La1 O8 Sr2 Y1 [No. 8] by PBEsol → DOS near E_F (about ±0.4 eV) 0.814 states/eV per atom, Voigt–Reuss–Hill shear modulus 25.01 GPa, VRH Young's modulus 67.63 GPa, largest normal-mode wavenumber at the simulation cell's Brillouin-zone center 1038 cm⁻¹, ΔH_mix relative to SrLaO4 (C2/m) and SrYO4 (C2/m) 5.124 meV per atom, ν_VRH 0.352